DFT results

Sn2PbTe3 (space group P6_322); DFT-PBEsol; formation energy per atom -0.26 eV per atom
ordered GaP0.6As0.4 (space group I-4m2); DFT-PBEsol; elastic Debye temperature θ_D 387.7 K
SnSi4C (space group Imm2); DFT-HSE06; volume per atom 18.4 Å³/atom
Ag2FeInO4 (space group C2/m); PBEsol+DMFT; maximum dynamically screened moment of a d shell in the paramagnetic state 4.745 Bohr magnetons; max. instantaneous d moment 4.769 Bohr magnetons
ordered BeS0.5Se0.5 (space group P-4m2), +1% biaxial strain in the (100) plane; AM05; computed band gap 2.40 eV
ordered AlP0.5As0.5 (space group R3m); GFN1-xTB (tight binding); volume per atom 21.4 Å³/atom
CaMg5Se6 (space group C2/m), +1% biaxial strain in the (100) plane, other dimensions held; DFT-r2SCAN; E(ε) − E(0) 2.027 meV per atom; average in-plane stress (tensile positive) 1.480 GPa
CdSiN2 (space group I-42d); vdW-DF3-opt1; volume per atom 11.9 Å³/atom
BaAu2 (space group P6/mmm); DFT-r2SCAN; lowest zone-center optical phonon frequency (negative if imaginary) 44.31 cm-1
Kr (space group P63/mmc), at 3 GPa; HSE06+D3; volume per atom 35.4 Å³/atom
Ag2WS4 (space group I-42m), on the lattice of Ag2WSe4; r²SCAN+rVV10; nearest-neighbor distance averaged over all atoms 2.326 Å; mean S-site bond distance (CN = 3) 2.443 Å
TiSi4TaC6 (space group P3m1), +1.2% biaxial strain in the (10-10) plane; DFT-HSE06; computed band gap 0.00 eV
Ti2CuPd5 (space group I4/mmm), -3.6% biaxial strain in the (001) plane, other dimensions held; CHGNet 0.3.0 (machine-learned potential); E(ε) − E(0) 46.31 meV per atom; average in-plane stress (tensile positive) -16.72 GPa
KTl2TaO4 (space group Cm); DFT-PBEsol; lowest zone-center optical phonon frequency (negative if imaginary) 22.46 cm-1
Ca2PtCu3 (space group R-3m); DFT-PBEsol; D(E) averaged from about 0.2 eV below to about 0.2 eV above E_F 0.484 states/eV per atom; G_VRH 33.82 GPa; isotropic Young's modulus in the Voigt–Reuss–Hill (VRH) scheme 90.63 GPa; elastic stiffness constant C11 128.7 GPa; elastic stiffness constant C12 74.13 GPa; elastic stiffness constant C13 70.75 GPa
MnS (space group I-4m2); DFT-HSE06; largest local magnetic moment (spin contribution) 4.442 Bohr magnetons; vs observed: MnS (α, Fm-3m): ordered moment 5 μB (for Mn, 4.2 K)